DFT results

Within RPBE-D3//r²SCAN+rVV10, HCOOH adsorbed on fluorinated wurtzite ZnO(10-10), with 11.9 F per nm² (coverage 0.75 per nm², reacted: split into CHO2 (on Zn) and H (on O), 1 O-H bond opened) (remark: not checked against measurements; the surface is metastable, as it has a lower form; other products may be lower) is found to have a ΔE_ads, reactive, from the gas phase (exothermic < 0) of -0.68 eV.
Within r²SCAN+rVV10, the reaction Si-O + HF → Si-F + H-O of one molecule with one Si-O bond in low-density amorphous form of SiO₂ (one site chosen for a low-lying TS, d(Si–O) = 1.62 Å, ∠Si–O–Si = 129°, 4 O on the attacked Si, 2 Si on the leaving O) (remark: this method missed its lab check on reaction energies; the glass is a bond-switching model; the attacked bond doesn't fully break) is found to have a reaction free energy ΔG (T = 25 °C, p = 1 bar for each gas) of 0.43 eV, a reaction free energy ΔG (T = 400 °C, p = 1 bar for each gas) of 1.00 eV and a reaction free energy ΔG (T = 900 °C, p = 1 bar for each gas) of 1.74 eV.
Within B3LYP-D4/C-PCM, the intermediate in the aqueous oxidation of the Ge-Si bond of GeH(GeH3)2-SiH3 (a cluster model of SiGe) by H2O2 (3 further explicit waters, etchant at 1 mol/L, multistep oxidation; at this point: with the bond whole) is found to have a distance between the central Ge and the leaving Si of 2.415 Å.
Within transition-state theory on r²SCAN+rVV10, the reaction PH3(g) → PH2* + H* (dissociative adsorption) at the two atoms of one dimer (bare Si and bare Si) on clean Si(001)-2x1, one As in the nearest non-bonded like site of the top layer (2.36 nm² simulation cell) (remark: this method missed its lab check on barriers) is found to have a log10 of the number of barrier crossings per second per free site from the gas at 1 Torr, 1000 °C of 4.5.
An ordered monolayer of the carboxylic acid C11H5F17O2 (R-COOH → RCOO* + H*, R = 1H,1H,2H,2H-perfluorodecyl, H* on a surface anion) on (001) face of bare monoclinic HfO₂ (1.9 × 10¹⁴ molecules/cm², 1 per cell) was studied in BEEF-vdW on rev-vdW-DF2 geometries (remark: this kind of calculation missed its lab check; such changes were mostly too negative; includes a rearrangement of the surface), where its Φ_coated − Φ_uncoated (step in E_vac at zero band bending) equals -0.19 eV.
Within r²SCAN, P on Zr's site in ZrSiO4 (space group I41/amd) is found to have a number of unpaired electrons (q = +1) of 0.0, a number of unpaired electrons (q = -1) of 0.0, a number of unpaired electrons (q = -2) of 1, a number of unpaired electrons (q = -3) of 0.0 and a P local moment for q = -2 (PAW sphere) of 0.42 μ_B.
gaseous NH3 (name: ammonia) was studied in ωB97M-V//ωB97X-D3(BJ), where its energy of the optimised cation relative to the vertically ionised molecule equals -0.71 eV.
Within binary-encounter-Bethe (BEB) theory on Hartree-Fock orbitals with an ωB97M-V threshold, gaseous GeH3(SMe) (name: (methanethiolato)germane) (remark: not checked against measurements) is found to have a total electron-impact ionization cross section at 70 eV of 11.2 Å², a total electron-impact ionization cross section at 100 eV of 10.5 Å², a total electron-impact ionization cross section at 200 eV of 7.87 Å², a total electron-impact ionization cross section at 500 eV of 4.41 Å² and a total electron-impact ionization cross section at 1000 eV of 2.62 Å².
Within r²SCAN, an O atom (bonded to 3 In; 3.00 Å from the defect) at interstitial H (charge +1; as a hydroxyl; nearest metals Zn at 2.4 Å, Zn at 2.5 Å, In at 2.6 Å, Ga at 2.9 Å and In at 3.0 Å) in amorphous InGaZnO₄ cooled from the melt at 3 K/ps (remark: not checked against measurements; a learned potential made the glass; includes a lasting rearrangement of the glass; without the cell's charged background, about 0.2 eV higher per unit of positive charge; with the core hole its sign may differ) is found to have an O 1s binding energy shift in the initial-state approximation, relative to the O mean in the pristine film of -0.52 eV and an O 1s BE shift (initial state only, same atom, defective minus pristine) of 0.04 eV.
the gas-phase reaction SbEt2 → SbEt + Et was studied in r²SCAN-D4//PBE0-D3(BJ), where its bond dissociation enthalpy (BDE) at 298 K equals 189.6 kJ mol⁻¹.
A C atom (in C3H8N; bonded to 2 H, N and C) of the adsorbed product of the step Hf(NEtMe)4 → Hf(NEtMe)3* + NEtMe* on Al₂O₃(0001) (α phase, clean surface) (adsorbate coverage of 0.73 per nm²) was studied in r²SCAN ΔSCF on r²SCAN+rVV10 geometries (remark: not checked against measurements; the product may have lower forms), where its C 1s binding energy shift relative to C bonded to 2 H, N and C in gas-phase Hf(NEtMe)4 equals -1.31 eV, its initial-state part of the C 1s shift (relative to C bonded to 2 H, N and C in gaseous Hf(NEtMe)4) equals -0.63 eV and its final-state (screening) part of the C 1s shift (relative to C bonded to 2 H, N and C in gaseous Hf(NEtMe)4) equals -0.68 eV.
silver atom in place of aluminum at the Σ5 [001](210) symmetric tilt grain boundary in L12 Al₃Sc (Γ = 1/1.12 atoms/nm²) was studied in r²SCAN (remark: not checked against measurements), where its Rice-Wang change in work of separation per solute atom, solute at its most stable site on either fracture surface (negative if embrittling) equals 0.39 eV, its change in ideal work of separation per area, solute in its most stable free-surface site on either side equals 0.06 J m⁻² and its E_seg^FS (substitutional in bulk Al₃Sc → lowest-energy site on either fracture surface, negative = bound) equals -0.20 eV.
The reaction HF(g) → HF(surface, split or whole) on reconstructed fluorinated (010) surface of β-Ga₂O₃, with F in terminal and bridging sites, following adsorption of 1.5 HF per nm² (in-plane supercell area: 1.37 nm2) was studied in r²SCAN+rVV10 (remark: not checked against measurements; a rebuilt layer, which a real surface needn't reach), where its average reaction energy from zero to this coverage equals -1.08 eV and its coverage-averaged reaction energy, 0.7 nm⁻² → this coverage equals -1.08 eV.
Within LAK on r²SCAN geometries, Zn-site-doped ZnO (P63mc, [In]/([In]+[Zn]) = 6.25%, N_In = 2.6×10²¹ cm⁻³) (regularly spaced neutral dopants, constrained to the pristine r2SCAN cell, no SO coupling) (remark: not checked against measurements) is found to have a number of conduction-band electrons per donor of 1.
Within HSE06-D3//r²SCAN+rVV10, adsorbed ClF₃ on clean MgO(100) (adsorbed as the whole molecule, 0.71 per square nanometre) (remark: not checked against measurements; at best metastable, as a reacted form is lower in r2SCAN+rVV10) is found to have an adsorption energy, negative when adsorption is favourable of -1.62 eV.
Within HSE06, Sb replacing Si next to F in an interstitial position in zincblende Si₀.₅Ge₀.₅ (ordered phase of the alloy, minimum-energy defect configuration at each q) (remark: not checked against measurements) is found to have an algebraically smallest eigenvalue of Pij, the elastic dipole tensor, in the 0 charge state (positive if the crystal expands) of 7.7 eV, an intermediate eigenvalue of the elastic dipole tensor in charge state 0 (positive for lattice expansion) of 10.3 eV and a largest principal value of the elastic dipole tensor in charge state 0 (positive for lattice expansion) of 11.3 eV.
the aqueous cleavage of the Si-O bond of Si(CH=CH2)(OH)2-OSiH3 (a cluster model of a low-k film or a silane's monolayer) by acid hydrolysis with H3O⁺ (associative attack at 1 molar etchant, with 3 more water molecules included explicitly) was studied in PBE0-D3(BJ)/SMD//B3LYP-D4 (remark: this method missed its lab check; a structure keeps a stray imaginary mode; probably too high, as the hydronium must stay beside the bond), where its Gibbs free energy ΔG at 25 °C of the second transition state, in which the Si–O bond breaks and H is transferred, referenced to infinitely separated reactants equals 87.2 kJ mol⁻¹.
Within scalar-relativistic r²SCAN, a free pair of neutral krypton and niobium atoms (niobium projectile, krypton target at rest, energies in the laboratory system, classical scattering by the repulsive branch of the lowest state identified) (remark: not checked against measurements) is found to have a nuclear contribution to the stopping cross section at 211 eV of 525 eV Å², a nuclear contribution to the stopping cross section at 633 eV of 963 eV Å², a nuclear contribution to the stopping cross section at 2109 eV of 1680 eV Å² and a nuclear contribution to the stopping cross section at 6326 eV of 2630 eV Å².
gaseous SiCl2BrI (name: bromodichloroiodosilane) was studied in ωB97M-V//ωB97X-D3(BJ), where its vertical ionisation energy (VIE) equals 10.03 eV and its ionization energy (adiabatic) equals 9.77 eV.
the splitting of a free CHF₂CF₂CH₂F molecule into neutral CHF₂CF₂CHF and H fragments (parent molecule: 1,1,2,2,3-pentafluoropropane) was studied in B2GP-PLYP-D3(BJ)//ωB97X-D3(BJ) (remark: not checked against measurements), where its bond dissociation energy at 0 K equals 4.22 eV.
Within r²SCAN-D4/SMD//B3LYP-D4 with 12 explicit outer waters, the complexation equilibrium [MnF(H₂O)₅]²⁺ + F⁻ ⇌ [MnF₂(H₂O)₄]⁺ + H₂O in water (remark: the same calculation in ωB97M-V/SMD missed its lab check; the method's mean absolute error on like measurements is 1.9 log units) is found to have a log10 K_assoc at T = 25 °C of 6.0.
the gas-phase reaction SiF(NMe2)3 → Si(NMe2)3 + F was studied in PBE0-D3(BJ), where its Si-F bond distance to the departing ligand in the reactant complex equals 1.608 Å, its total bond order to the leaving ligand (Wiberg-Mayer analysis) equals 0.62, its relaxed force constant of the breaking bond equals 464 N/m, its Σq_Bader over the atoms of the leaving ligand, reactant state equals -0.87 e and its non-ZPE-corrected dissociation energy to fragments in their unrelaxed geometries equals 667 kJ mol⁻¹.
F occupying the oxygen site in amorphous 1:3:2 In-Ga-Zn oxide (at an O site with original Ga–O bond lengths of 1.85, 1.87 and 1.89 Å) was studied in DD-PBE0 (remark: a learned potential made the glass; not checked against measurements; one site in one model), where its V_O filling energy per ½F₂ (charge 0 vacant, +1 occupied, εF at the CBM, negative if energy is released) equals -2.80 eV and its V_O filling energy per ½F₂ (charge +2 vacant, +1 occupied, εF at the CBM, negative if energy is released) equals -3.40 eV.
the reaction Pt(acac)2(g) + H2(g) → Pt(s) + 2 CH3C(O)CHCCH2(g) + 2 H2O(g) (acac: acetylacetonate) was studied in CCSD(T) with measured sublimation enthalpies, where its enthalpy change of the reaction at 298 K equals 1.67 eV.
The reaction [C4H10N]H* + RuO4 → [C4H10N]ORuO2(OH)* at a full inhibitor layer of butylamine (bound by BuNH2 → C4H11N*; 1.7 per nm²) on a-Si₃N₄ slab terminated by NH₂ (4.3 nm⁻²) and NH (4.3 nm⁻²) (1.16 nm² periodic slab model) was studied in optB88-vdW//r²SCAN+rVV10 (remark: not checked against measurements; its edge-sharing tetrahedra may be unusually reactive; its electronic state is in doubt; one patch of a glass that a learned potential made; the slab has a lower form), where its ΔETS (vs. separated reactants) equals -0.28 eV.
An O atom (neighbours Ga at 1.93 Å (which has 4 O), In at 2.08 Å (5 O), In at 2.22 Å (6 O), In at 2.32 Å (6 O); 2.05 Å from the defect) at an O vacancy (charge +2; the missing O was bonded to 4 In; nearest metals In at 2.1 Å, In at 2.2 Å, In at 2.5 Å, In at 2.7 Å and Ga at 3.7 Å) in amorphous InGaO_x (In/Ga = 1/1) was studied in HSE06 ΔSCF on r²SCAN geometries (remark: not checked against measurements; a learned potential made the glass; without the cell's charged background, about 0.2 eV higher per unit of positive charge), where its O 1s core-level binding energy shift relative to the O average in the defect-free film equals 0.54 eV.
Within transition-state theory on ωB97M-V//r²SCAN+rVV10, the reaction N-H* + Si(nPr)(OMe)3 → N-Si(nPr)(OMe)2* + MeOH (Si(nPr)(OMe)3 = trimethoxy(propyl)silane) on AlN(0001) with 3/4 ML NH₂ and 1/4 ML NH₃ on the top-layer Al atoms (in-plane cell area 1.00 nm², pressure of the gas 10 Pa) (remark: r2SCAN+rVV10 missed its lab check on sticking probabilities; a higher saddle may lie on the way; the polar slab has an unscreened field) is found to have a log10 of the net rate per site in s⁻¹ at 150 °C, ignoring competing reactions of -14.8, a log10 of the net rate per site in s⁻¹ at 250 °C, ignoring competing reactions of -12.8, a log10 of the net rate per site in s⁻¹ at 350 °C, ignoring competing reactions of -11.5 and a log10 of the net rate per site in s⁻¹ at 450 °C, ignoring competing reactions of -10.5.
The reaction Cl(g) → Cl(surface) on GaAs(110) slab, initially bare, with Cl surface coverage of 17.7 atoms per square nanometre (in-plane supercell area: 1.35 nm2) was studied in RPBE//r²SCAN+rVV10 (remark: r2SCAN+rVV10 missed its lab check on metals; a rebuilt layer, which a real surface needn't reach), where its average reaction energy from zero to this coverage equals -2.39 eV.
Within PBEsol (partly with r²SCAN force constants) + T-matrix and Boltzmann transport, B in an interstitial position in cubic diamond (C) (q = +1, defect density 1×10²⁰ cm⁻³, without phonon-carrier scattering) (remark: the same calculation in r2SCAN missed its lab check on dopants that give free carriers; from a small supercell, whose images affect the defect strongly) is found to have a κL (300 K, boundary MFP 20 nm) of 61.2 W/m-K, a κL (300 K, boundary MFP 100 nm) of 152 W/m-K and a κL (300 K, boundary MFP 1000 nm) of 267 W/m-K.
Si occupying Mo sites at a symmetric tilt boundary in C11b MoSi₂ (boundary plane (112), tilt axis [11̄0]) (solute coverage 1.22 atoms/nm²) was studied in RPBE (remark: not checked against measurements), where its E_seg (best site, relative to the matching site in bulk MoSi₂, negative if bound) equals -2.52 eV.
silicon at the Σ7 (213̄0)[0001] symmetric tilt grain boundary in hcp ruthenium (Γ = 1/0.61 atoms/nm²) was studied in r²SCAN (remark: only its sign was checked against measurements; the host has moments that may be an artifact), where its ΔW_sep per solute atom (Rice-Wang), as-cleaved solute site, negative for embrittlement equals -0.23 eV and its change in work of separation per area, solute retained at the site exposed by cleavage equals -0.06 J m⁻².
a coherent epitaxial Au film on Rh(111) was studied in RPBE (remark: the same calculation in r2SCAN+rVV10 missed its lab check on wetting; a layer relaxed to another structure in this method), where its formation energy per atom of monolayer 3 relative to the unstrained bulk metal equals 0.13 eV.